Simulation summary

1. ordered InP0.25As0.75 (Pmn21), (100) facet, 6.4 Å film: HSE average nearest-neighbor distance 2.594 Å, slab thickness d between the centres of the outermost atoms 4.828 Å, shortest interatomic distance 2.517 Å